Crystal	Case	Theory	Remark	Lowest-energy removal cost among the sites examined, any ligands taken off the surface [eV]
Ge(100)-p(2×2) + 3.1 H/nm², adsorbed on the bare buckled-dimer surface	removal of one surface atom as GeH(g), 1.28 nm² cell	RPBE//r2SCAN+rVV10	not checked against measurements; an upper bound	4.14